An O atom (bonded to 1 In, 1 Ga and 1 Zn; 3.39 Å from the defect) at interstitial H (charge -1; as a hydroxyl; nearest metals In at 2.6 Å, Zn at 2.6 Å, Ga at 2.7 Å, In at 2.7 Å and In at 2.7 Å) in amorphous InGaZnO4 was studied in LAK on r2SCAN geometries (remark: such values missed their lab check; a learned potential made the glass; metals trap two of the electrons, and in HSE06 such forms are almost never as stable as charge +1), where its ¹⁷O NMR quadrupolar coupling parameter C_Q equals 4.68 MHz.